When L12 TiPd3 ([111] axis strained uniaxially by -1.5%) is calculated with HSE06 hybrid DFT (remark: without LO-TO splitting), the highest phonon wavenumber at q = 0 (without LO–TO splitting) is 227 1/cm.